First-principles data

According to HISS, As on O's site in monoclinic HfO2 (P21/c) (on the O site with 4 Hf neighbours at a mean 2.20 Å, net spin 0 μB at charge +3 and 1 μB at charge +2, in a metastable form at charge +2) (remark: it has rearranged away from the named sites; one charge is never the lowest (negative U); such values missed their lab check) has a structural relaxation energy of the q = +3 state from the atomic positions of the q = +2 state of 2.15 eV, a S_HR in charge state +3, from the geometry of charge state +2 of 51, a ħΩ (charge +3, +3/+2 configuration coordinate) of 39 meV, a structural relaxation energy of the q = +2 state from the atomic positions of the q = +3 state of 1.64 eV, a S_HR in charge state +2, from the geometry of charge state +3 of 58 and a ħΩ (charge +2, +3/+2 configuration coordinate) of 25 meV.